DFT results

1. an isolated pair of neutral P and Ge atoms, lowest electronic state found, relative to the separate atoms: scalar-relativistic LDA (remark: not checked against measurements) interatomic potential at 1.1 Å 45.47 eV, interatomic potential at 1.2 Å 28.52 eV, interatomic potential at 1.3 Å 16.85 eV, interatomic potential at 1.4 Å 8.842 eV, interatomic potential at 1.5 Å 3.469 eV, interatomic potential at 1.6 Å -0.028 eV
2. an isolated pair of neutral P and Sb atoms, lowest electronic state found, relative to the separate atoms: scalar-relativistic PBE0 (remark: not checked against measurements; the basis may hold a barely bound electron too tightly) interatomic potential at 0.4 Å 2632.3 eV
3. isolated neutral Na–Ti atom pair, lowest potential curve found, separated-atom asymptote set to zero: scalar-relativistic LDA (remark: not checked against measurements) interatomic potential at 0.125 Å 11884.4 eV, interatomic potential at 0.15 Å 8641.4 eV, interatomic potential at 0.2 Å 4951.0 eV, interatomic potential at 0.25 Å 3091.7 eV, interatomic potential at 0.3 Å 2079.7 eV, interatomic potential at 0.35 Å 1480.7 eV
4. isolated neutral Rb–Ag atom pair, lowest potential curve found, separated-atom asymptote set to zero: scalar-relativistic ωB97M-V (remark: not checked against measurements) interatomic potential at 1.3 Å 53.84 eV, interatomic potential at 1.4 Å 35.67 eV, interatomic potential at 1.5 Å 23.69 eV, interatomic potential at 1.6 Å 15.73 eV, interatomic potential at 1.8 Å 6.826 eV, interatomic potential at 2 Å 2.693 eV
5. isolated neutral W–Hg atom pair, lowest potential curve found, separated-atom asymptote set to zero: scalar-relativistic MP2 (remark: not checked against measurements; lacks spin-orbit coupling, which matters here) interatomic potential at 2.2 Å 1.459 eV, interatomic potential at 2.4 Å 0.140 eV, interatomic potential at 2.6 Å -0.339 eV, interatomic potential at 2.8 Å -0.453 eV
6. isolated neutral Ti–Tl atom pair, lowest potential curve found, separated-atom asymptote set to zero: scalar-relativistic MP2 (remark: not checked against measurements; lacks spin-orbit coupling, which matters here) interatomic potential at 1.1 Å 119.7 eV, interatomic potential at 1.2 Å 80.21 eV, interatomic potential at 1.3 Å 54.24 eV, interatomic potential at 1.4 Å 36.95 eV, interatomic potential at 1.5 Å 25.27 eV, interatomic potential at 1.6 Å 17.33 eV
7. an isolated pair of neutral K and Cd atoms, lowest electronic state found, relative to the separate atoms: scalar-relativistic ωB97M-V (remark: not checked against measurements) interatomic potential at 1.2 Å 64.13 eV, interatomic potential at 1.3 Å 44.56 eV, interatomic potential at 1.4 Å 31.25 eV, interatomic potential at 1.5 Å 22.15 eV, interatomic potential at 1.6 Å 15.92 eV, interatomic potential at 1.8 Å 8.605 eV
8. isolated neutral B–I atom pair, lowest potential curve found, separated-atom asymptote set to zero: scalar-relativistic r2SCAN (remark: not checked against measurements) interatomic potential at 1.1 Å 39.09 eV, interatomic potential at 1.2 Å 24.63 eV, interatomic potential at 1.3 Å 14.66 eV, interatomic potential at 1.4 Å 7.899 eV, interatomic potential at 1.5 Å 3.401 eV, interatomic potential at 1.6 Å 0.459 eV
9. an isolated pair of neutral Nb and Pd atoms, lowest electronic state found, relative to the separate atoms: scalar-relativistic r2SCAN (remark: not checked against measurements) interatomic potential at 0.3 Å 11101.2 eV, interatomic potential at 0.35 Å 7610.8 eV, interatomic potential at 0.4 Å 5306.1 eV, interatomic potential at 0.45 Å 3739.7 eV, interatomic potential at 0.5 Å 2723.8 eV, interatomic potential at 0.6 Å 1552.7 eV
10. an isolated pair of neutral Ti and Bi atoms, lowest electronic state found, relative to the separate atoms: scalar-relativistic CCSD(T) (remark: not checked against measurements; lacks spin-orbit coupling, which matters here) interatomic potential at 2 Å 2.005 eV, interatomic potential at 2.2 Å 0.075 eV, interatomic potential at 2.4 Å -0.909 eV
11. an isolated pair of neutral Zr and Rh atoms, lowest electronic state found, relative to the separate atoms: scalar-relativistic PBE0 (remark: not checked against measurements) interatomic potential at 0.7 Å 878.4 eV, interatomic potential at 0.8 Å 522.3 eV, interatomic potential at 0.9 Å 306.5 eV, interatomic potential at 1 Å 180.8 eV, interatomic potential at 1.1 Å 107.3 eV, interatomic potential at 1.2 Å 63.27 eV
12. an isolated pair of neutral Y and Cs atoms, lowest electronic state found, relative to the separate atoms: scalar-relativistic Hartree-Fock (remark: not checked against measurements) interatomic potential at 1.4 Å 73.16 eV, interatomic potential at 1.5 Å 53.05 eV, interatomic potential at 1.6 Å 38.80 eV, interatomic potential at 1.8 Å 21.09 eV, interatomic potential at 2 Å 11.62 eV, interatomic potential at 2.2 Å 6.529 eV
13. isolated neutral Y–Pt atom pair, lowest potential curve found, separated-atom asymptote set to zero: scalar-relativistic ωB97M-V (remark: not checked against measurements) interatomic potential at 0.35 Å 10269.5 eV, interatomic potential at 0.4 Å 7069.5 eV, interatomic potential at 0.45 Å 4959.6 eV, interatomic potential at 0.5 Å 3512.3 eV, interatomic potential at 0.6 Å 1883.3 eV, interatomic potential at 0.7 Å 1090.2 eV
14. an isolated pair of neutral Se and Bi atoms, lowest electronic state found, relative to the separate atoms: scalar-relativistic LDA (remark: not checked against measurements) interatomic potential at 0.8 Å 638.7 eV, interatomic potential at 0.9 Å 392.5 eV, interatomic potential at 1 Å 245.1 eV
15. isolated neutral Sr–Ag atom pair, lowest potential curve found, separated-atom asymptote set to zero: scalar-relativistic CCSD(T) (remark: not checked against measurements) interatomic potential at 1.6 Å 16.20 eV, interatomic potential at 1.8 Å 7.155 eV, interatomic potential at 2 Å 2.921 eV, interatomic potential at 2.2 Å 0.798 eV, interatomic potential at 2.4 Å -0.307 eV, interatomic potential at 2.6 Å -0.860 eV
16. isolated neutral Zn–Pt atom pair, lowest potential curve found, separated-atom asymptote set to zero: scalar-relativistic MP2 (remark: not checked against measurements; lacks spin-orbit coupling, which matters here) interatomic potential at 1.6 Å 8.253 eV, interatomic potential at 1.8 Å 1.156 eV, interatomic potential at 2 Å -1.367 eV
17. isolated neutral Cl–Tc atom pair, lowest potential curve found, separated-atom asymptote set to zero: scalar-relativistic PBE0 (remark: not checked against measurements) interatomic potential at 1.2 Å 43.39 eV, interatomic potential at 1.3 Å 27.05 eV, interatomic potential at 1.4 Å 16.42 eV, interatomic potential at 1.5 Å 9.151 eV, interatomic potential at 1.6 Å 4.189 eV, interatomic potential at 1.8 Å -1.160 eV
18. isolated neutral Fe–Cu atom pair, lowest potential curve found, separated-atom asymptote set to zero: scalar-relativistic MP2 (remark: not checked against measurements) interatomic potential at 0.6 Å 616.7 eV, interatomic potential at 0.7 Å 347.4 eV, interatomic potential at 0.8 Å 206.6 eV, interatomic potential at 0.9 Å 125.2 eV, interatomic potential at 1.1 Å 45.67 eV, interatomic potential at 1.2 Å 29.19 eV
19. isolated neutral Si–Rh atom pair, lowest potential curve found, separated-atom asymptote set to zero: scalar-relativistic LDA (remark: not checked against measurements) interatomic potential at 1.1 Å 54.78 eV, interatomic potential at 1.2 Å 31.21 eV, interatomic potential at 1.3 Å 16.69 eV, interatomic potential at 1.4 Å 7.614 eV, interatomic potential at 1.5 Å 1.895 eV, interatomic potential at 1.6 Å -1.689 eV
20. isolated neutral K–Pb atom pair, lowest potential curve found, separated-atom asymptote set to zero: scalar-relativistic MP2 (remark: not checked against measurements; lacks spin-orbit coupling, which matters here) interatomic potential at 2.8 Å -0.943 eV
21. isolated neutral C–Mn atom pair, lowest potential curve found, separated-atom asymptote set to zero: scalar-relativistic PBE0 (remark: not checked against measurements) interatomic potential at 0.1 Å 10763.7 eV, interatomic potential at 0.125 Å 7518.7 eV, interatomic potential at 0.15 Å 5497.3 eV, interatomic potential at 0.2 Å 3169.4 eV, interatomic potential at 0.25 Å 1956.8 eV, interatomic potential at 0.3 Å 1281.1 eV
22. isolated neutral Ge–Se atom pair, lowest potential curve found, separated-atom asymptote set to zero: scalar-relativistic LDA (remark: not checked against measurements) interatomic potential at 2 Å -6.096 eV
23. an isolated pair of neutral Os and Bi atoms, lowest electronic state found, relative to the separate atoms: scalar-relativistic LDA (remark: not checked against measurements) interatomic potential at 1 Å 370.9 eV, interatomic potential at 1.1 Å 236.9 eV
24. isolated neutral Ga–Pt atom pair, lowest potential curve found, separated-atom asymptote set to zero: scalar-relativistic ωB97M-V (remark: not checked against measurements; lacks spin-orbit coupling, which matters here) interatomic potential at 1.6 Å 7.742 eV, interatomic potential at 1.8 Å 0.193 eV, interatomic potential at 2 Å -2.551 eV
25. an isolated pair of neutral Fe and Ta atoms, lowest electronic state found, relative to the separate atoms: scalar-relativistic PBE0 (remark: not checked against measurements; lacks spin-orbit coupling, which matters here) interatomic potential at 1 Å 120.2 eV, interatomic potential at 1.1 Å 68.98 eV, interatomic potential at 1.2 Å 38.77 eV, interatomic potential at 1.3 Å 20.81 eV, interatomic potential at 1.4 Å 10.40 eV, interatomic potential at 1.5 Å 4.585 eV
26. isolated neutral B–Ti atom pair, lowest potential curve found, separated-atom asymptote set to zero: scalar-relativistic MP2 (remark: not checked against measurements) interatomic potential at 1.5 Å -0.917 eV
27. isolated neutral N–Co atom pair, lowest potential curve found, separated-atom asymptote set to zero: scalar-relativistic PBE0 (remark: not checked against measurements) interatomic potential at 0.125 Å 9225.4 eV, interatomic potential at 0.15 Å 6690.1 eV, interatomic potential at 0.2 Å 3801.5 eV, interatomic potential at 0.25 Å 2339.8 eV, interatomic potential at 0.3 Å 1541.3 eV, interatomic potential at 0.35 Å 1070.2 eV
28. isolated neutral Fe–Co atom pair, lowest potential curve found, separated-atom asymptote set to zero: scalar-relativistic PBE0 (remark: not checked against measurements) interatomic potential at 1.2 Å 20.56 eV, interatomic potential at 1.3 Å 12.59 eV, interatomic potential at 1.4 Å 7.413 eV, interatomic potential at 1.5 Å 4.270 eV, interatomic potential at 1.6 Å 2.212 eV, interatomic potential at 1.8 Å 0.010 eV
29. isolated neutral S–Xe atom pair, lowest potential curve found, separated-atom asymptote set to zero: scalar-relativistic Hartree-Fock (remark: not checked against measurements) interatomic potential at 0.25 Å 9018.4 eV, interatomic potential at 0.3 Å 6017.4 eV, interatomic potential at 0.35 Å 4081.1 eV, interatomic potential at 0.4 Å 2867.8 eV, interatomic potential at 0.45 Å 2090.3 eV, interatomic potential at 0.5 Å 1574.3 eV
30. an isolated pair of neutral Sr and Sb atoms, lowest electronic state found, relative to the separate atoms: scalar-relativistic ωB97M-V (remark: not checked against measurements) interatomic potential at 0.7 Å 982.0 eV, interatomic potential at 0.8 Å 593.8 eV, interatomic potential at 0.9 Å 371.2 eV, interatomic potential at 1 Å 242.3 eV, interatomic potential at 1.1 Å 163.6 eV, interatomic potential at 1.2 Å 112.8 eV
31. isolated neutral Ca–Sr atom pair, lowest potential curve found, separated-atom asymptote set to zero: scalar-relativistic r2SCAN (remark: not checked against measurements) interatomic potential at 1.2 Å 67.35 eV, interatomic potential at 1.3 Å 47.55 eV, interatomic potential at 1.4 Å 33.91 eV, interatomic potential at 1.5 Å 24.38 eV, interatomic potential at 1.6 Å 17.60 eV, interatomic potential at 1.8 Å 9.410 eV
32. isolated neutral Na–Pt atom pair, lowest potential curve found, separated-atom asymptote set to zero: scalar-relativistic r2SCAN (remark: not checked against measurements; lacks spin-orbit coupling, which matters here) interatomic potential at 1.5 Å 9.155 eV, interatomic potential at 1.6 Å 5.357 eV, interatomic potential at 1.8 Å 1.277 eV, interatomic potential at 2 Å -0.732 eV, interatomic potential at 2.2 Å -1.902 eV